Computed values

OH-terminated amorphous Al₂O₃ (7.2 OH nm⁻²), reaction [C2H3O2]* + MoO2Cl2 → Cl* + [C2H3O2]MoO2Cl* at a full inhibitor layer of acetic acid (bound by AcOH + OH* → C2H3O2* + H2O; 5.4 per nm²), less one molecule per cell,, 1.11 nm² cell, gas at 10 Pa by transition-state theory on r2SCAN+rVV10 (remark: not checked against measurements; one patch of a glass that a learned potential made; the product can fall back, so it assumes a further step that takes 1 s; the reference layer relaxed to a lower form; the slab has a lower form; with estimated vibrations) => log10 of net reaction events per site per second at 250 °C, disregarding competing reactions -12.1, log10 of net reaction events per site per second at 400 °C, disregarding competing reactions -12.5, log10 of net reaction events per site per second at 550 °C, disregarding competing reactions -12.7
methylated amorphous SiO2 (a model of SiOCH), with 2.8 Si-CH3 and 1.4 OH per nm², reaction O-H* + Ru(chd)(CO)3 → O-Ru(CO)3(chd·H)* (Ru(chd)(CO)3 = tricarbonyl(1,3-cyclohexadiene)ruthenium) at a full inhibitor layer of butylphosphonic acid (bound by BuPO3H2 + OH* → PC4H10O3* + H2O; 0.7 per nm²), 1.45 nm² cell, gas at 10 Pa by transition-state theory on r2SCAN+rVV10 (remark: not checked against measurements; a higher saddle may lie on the way; an unconfirmed saddle; one patch of a glass that a learned potential made; the product can fall back, so it assumes a further step that takes 1 s; the slab may have a lower form; with estimated vibrations) => log10 of net reaction events per site per second at 150 °C, disregarding competing reactions -36.5, log10 of net reaction events per site per second at 250 °C, disregarding competing reactions -32.6, log10 of net reaction events per site per second at 350 °C, disregarding competing reactions -29.8
bare W(110) slab, reaction HfCp(NMe2)3 → C11H22HfN3* + H* (by C-H scission; HfCp(NMe2)3 = (cyclopentadienyl)tris(dimethylamido)hafnium) at a full inhibitor layer of trichloro(propyl)silane (bound by Si(nPr)Cl3 → SiC3H7* + 3 Cl*; 1.3 per nm²), 1.48 nm² cell, gas at 10 Pa by transition-state theory on rev-vdW-DF2//r2SCAN+rVV10 (remark: not checked against measurements; assumes that the H is carried off; the inhibitors move aside, over an unknown barrier; with estimated vibrations) => log10 of net reaction events per site per second at 150 °C, disregarding competing reactions -2.9, log10 of net reaction events per site per second at 250 °C, disregarding competing reactions -3.7, log10 of net reaction events per site per second at 350 °C, disregarding competing reactions -4.2
amorphous Si₃N₄ with 4.3 NH₂ and 4.3 NH per 100 Å² of surface, reaction [C11H19O2]* + MoCl5 → Cl* + [C11H19O2]MoCl4 at a full inhibitor layer of 2,2,6,6-tetramethyl-3,5-heptanedione (enol) (bound by Hthd + NH2* → C11H19O2* + NH3; 1.7 per nm²), less one molecule per cell,, 1.16 nm² cell, gas at 10 Pa by transition-state theory on optB88-vdW//r2SCAN+rVV10 (remark: not checked against measurements; a higher saddle may lie on the way; from a constrained structure, not a true saddle; its edge-sharing tetrahedra may be unusually reactive; its electronic state is in doubt; one patch of a glass that a learned potential made; the adsorbed precursor is ionized, so this holds only at about one per cell; the reference layer relaxed to a lower form; the slab has a lower form; with estimated vibrations) => log10 of net reaction events per site per second at 250 °C, disregarding competing reactions -24.4, log10 of net reaction events per site per second at 400 °C, disregarding competing reactions -19.4, log10 of net reaction events per site per second at 550 °C, disregarding competing reactions -16.2
wurtzite CoO(0001) with 5.7 bridging OH per nm² (a model of cobalt's native oxide), reaction MoCl5 → MoCl4* + Cl* at a full inhibitor layer of acetylacetone (enol) (bound by Hacac + OH* → C5H7O2* + H2O; 2.8 per nm²), 1.40 nm² cell, gas at 10 Pa by transition-state theory on optB88-vdW//r2SCAN+rVV10 (remark: not checked against measurements; a higher saddle may lie on the way; from a constrained structure, not a true saddle; its electronic state is in doubt; other bonds change too; the product can fall back, so it assumes a further step that takes 1 s; this method nearly closes the oxide's gap; with estimated vibrations) => log10 of net reaction events per site per second at 250 °C, disregarding competing reactions -5.0, log10 of net reaction events per site per second at 400 °C, disregarding competing reactions -3.8, log10 of net reaction events per site per second at 550 °C, disregarding competing reactions -3.0
clean (100) surface of TiN, reaction HfCl4 → HfCl4* (between the inhibitors) at a full inhibitor layer of ethanol (bound by EtOH → C2H5O* + ½ H2; 6.7 per nm²), less one molecule per cell,, 1.78 nm² cell, gas at 10 Pa by transition-state theory on optB88-vdW//r2SCAN+rVV10 (remark: not checked against measurements; from a constrained structure, not a true saddle; the product can fall back, so it assumes a further step that takes 1 s; the top may be a constrained point on the way into the layer; with estimated vibrations) => log10 of net reaction events per site per second at 150 °C, disregarding competing reactions 3.2, log10 of net reaction events per site per second at 250 °C, disregarding competing reactions 1.4, log10 of net reaction events per site per second at 350 °C, disregarding competing reactions -0.9
OH-terminated amorphous HfO₂ (6.7 OH nm⁻²), reaction Si(nPr)(OMe)3 → Si(nPr)(OMe)2* + OMe* (with further changes of bonds; Si(nPr)(OMe)3 = trimethoxy(propyl)silane), 1.19 nm² cell, gas at 10 Pa by transition-state theory on optB88-vdW//r2SCAN+rVV10 (remark: r2SCAN+rVV10 missed its lab check on sticking probabilities; a lower path may exist; one patch of a glass that a learned potential made; other bonds change too; the product can fall back, so it assumes a further step that takes 1 s; with estimated vibrations) => log10 of net reaction events per site per second at 150 °C, disregarding competing reactions 0.5, log10 of net reaction events per site per second at 250 °C, disregarding competing reactions -0.4, log10 of net reaction events per site per second at 350 °C, disregarding competing reactions -3.3, log10 of net reaction events per site per second at 450 °C, disregarding competing reactions -5.5
bare Ru(0001) slab, reaction Hf(MeCp)2Me(OMe) → C14H19HfO* + H* (by C-H scission; Hf(MeCp)2Me(OMe) = methoxo(methyl)bis(methylcyclopentadienyl)hafnium) at a full inhibitor layer of acetylacetone (enol) (bound by Hacac → C5H7O2* + ½ H2; 2.5 per nm²), 1.57 nm² cell, gas at 10 Pa by transition-state theory on rev-vdW-DF2//r2SCAN+rVV10 (remark: not checked against measurements; assumes that the H is carried off; with estimated vibrations) => log10 of net reaction events per site per second at 150 °C, disregarding competing reactions -14.0, log10 of net reaction events per site per second at 250 °C, disregarding competing reactions -12.2, log10 of net reaction events per site per second at 350 °C, disregarding competing reactions -10.9
model native oxide of W: a-WO₃, 4.1 OH nm⁻², reaction O-[C3H9Si]* + MoCl5 → O-MoCl4* + [C3H9Si]Cl at a full inhibitor layer of (dimethylamino)trimethylsilane (bound by SiMe3(NMe2) + H* → SiC3H9* + C2H7N; 2.7 per nm²), less one molecule per cell,, 1.46 nm² cell, gas at 10 Pa by transition-state theory on optB88-vdW//r2SCAN+rVV10 (remark: not checked against measurements; an unconfirmed saddle; one patch of a glass that a learned potential made; other bonds change too; with estimated vibrations) => log10 of net reaction events per site per second at 250 °C, disregarding competing reactions -17.2, log10 of net reaction events per site per second at 400 °C, disregarding competing reactions -13.5, log10 of net reaction events per site per second at 550 °C, disregarding competing reactions -11.0
bare Mo(110) slab, reaction [C4H9S]* + TaCl5 → Cl* + [C4H9S]TaCl4 at a full inhibitor layer of butanethiol (bound by BuSH → C4H9S* + ½ H2; 5.9 per nm²), 1.54 nm² cell, gas at 10 Pa by transition-state theory on r2SCAN+rVV10 (remark: not checked against measurements; an inhibitor lifts off the surface, over an unknown barrier; from a constrained structure, not a true saddle; includes a rearrangement of the surface; the separated products may be too high; the top may be a constrained point on the way into the layer; with estimated vibrations) => log10 of net reaction events per site per second at 250 °C, disregarding competing reactions -14.2, log10 of net reaction events per site per second at 400 °C, disregarding competing reactions -11.1, log10 of net reaction events per site per second at 550 °C, disregarding competing reactions -9.1
Si(100)-(2×1) with H-Si-Si-H surface dimers (one H per dimer atom), reaction Si-H* + Mo(PhEt)2 → Si-Mo(PhEt)(PhEt·H)* (Mo(PhEt)2 = bis(ethylbenzene)molybdenum), 1.18 nm² cell, gas at 10 Pa by transition-state theory on HSE06-D3(BJ)//r2SCAN+rVV10 (remark: r2SCAN+rVV10 missed its lab check on sticking probabilities; a lower path may exist; a structure isn't fully relaxed; an electron probably moves on adsorption; crowded by its periodic images; the product can fall back, so it assumes a further step that takes 1 s; the saddle may be that of another motion) => log10 of net reaction events per site per second at 150 °C, disregarding competing reactions -14.6, log10 of net reaction events per site per second at 250 °C, disregarding competing reactions -14.7, log10 of net reaction events per site per second at 350 °C, disregarding competing reactions -14.7, log10 of net reaction events per site per second at 450 °C, disregarding competing reactions -14.7
OH-terminated amorphous Ta₂O₅ (4.7 OH nm⁻²), reaction C5H13O3Si* + H* → C5H14O3Si at a full inhibitor layer of trimethoxy(propyl)silane (bound by Si(nPr)(OMe)3 + H* → SiC5H13O2* + CH4O; 1.6 per nm²), 1.27 nm² cell by transition-state theory on r2SCAN+rVV10 (remark: this method missed its lab check on layers' densities and losses; a higher saddle may lie on the way; one patch of a glass that a learned potential made; other bonds change too; the loss may only thin the layer; the slab has a lower form) => log10 of net reaction events per site per second at 150 °C, disregarding competing reactions -6.1, log10 of net reaction events per site per second at 250 °C, disregarding competing reactions -1.2, log10 of net reaction events per site per second at 350 °C, disregarding competing reactions 1.2, log10 of net reaction events per site per second at 450 °C, disregarding competing reactions 2.7
bare Cu(111) slab, reaction C4H10O3P* + H2 → BuPO3H2 + H* at a full inhibitor layer of butylphosphonic acid (bound by BuPO3H2 → PC4H10O3* + ½ H2; 5.4 per nm²), 1.48 nm² cell, gas at 10 Pa by transition-state theory on rev-vdW-DF2//r2SCAN+rVV10 (remark: r2SCAN+rVV10 missed its lab check on layers' densities and losses; includes a rearrangement of the surface; other bonds change too; the saddle may be that of another motion; the top comes before the co-reactant splits) => log10 of net reaction events per site per second at 150 °C, disregarding competing reactions -9.8, log10 of net reaction events per site per second at 250 °C, disregarding competing reactions -7.4, log10 of net reaction events per site per second at 350 °C, disregarding competing reactions -5.7, log10 of net reaction events per site per second at 450 °C, disregarding competing reactions -4.5
disordered RuO2 layer on Ru(0001), with 3.8 OH per nm² (a model of ruthenium's native oxide), reaction Ru(tmm)(CO)3 → Ru(tmm)(CO)2* + CO* (and then CO leaves to the gas; Ru(tmm)(CO)3 = tricarbonyl(trimethylenemethane)ruthenium), 1.57 nm² cell, gas at 10 Pa by transition-state theory on r2SCAN+rVV10 (remark: this method missed its lab check on sticking probabilities; an upper limit; includes a change of the surface's moments; one patch of a glass that a learned potential made; the adsorbed molecule has a nearly broken bond) => log10 of net reaction events per site per second at 150 °C, disregarding competing reactions -6.2, log10 of net reaction events per site per second at 250 °C, disregarding competing reactions -4.8, log10 of net reaction events per site per second at 350 °C, disregarding competing reactions -4.0, log10 of net reaction events per site per second at 450 °C, disregarding competing reactions -3.6
hydroxylated m-ZrO₂(1̄11) with 4.5 bridging OH/nm², reaction [C2H3O2]* + Zr(NMe2)4 → NMe2* + [C2H3O2]Zr(NMe2)3* (Zr(NMe2)4 = tetrakis(dimethylamido)zirconium) at a full inhibitor layer of acetic acid (bound by AcOH + OH* → C2H3O2* + H2O; 4.5 per nm²), less one molecule per cell,, 1.33 nm² cell, gas at 10 Pa by transition-state theory on optB88-vdW//r2SCAN+rVV10 (remark: not checked against measurements; from a constrained structure, not a true saddle; in the adsorbed product the ligand only bridges to the surface; the constraint may raise the top; the product can fall back, so it assumes a further step that takes 1 s; with estimated vibrations) => log10 of net reaction events per site per second at 150 °C, disregarding competing reactions -13.1, log10 of net reaction events per site per second at 250 °C, disregarding competing reactions -14.7, log10 of net reaction events per site per second at 350 °C, disregarding competing reactions -15.7
Cu₂O(100) with 5.6 bridging OH per 100 Å² (model for the native oxide on copper), reaction O-[C4H12NSi]* + MoCl5 → O-MoCl4* + [C4H12NSi]Cl at a full inhibitor layer of bis(dimethylamino)dimethylsilane (bound by SiMe2(NMe2)2 + H* → SiC4H12N* + C2H7N; 1.4 per nm²), 1.43 nm² cell, gas at 10 Pa by transition-state theory on optB88-vdW//r2SCAN+rVV10 (remark: not checked against measurements; with estimated vibrations) => log10 of net reaction events per site per second at 250 °C, disregarding competing reactions -6.2, log10 of net reaction events per site per second at 400 °C, disregarding competing reactions -1.9, log10 of net reaction events per site per second at 550 °C, disregarding competing reactions -0.9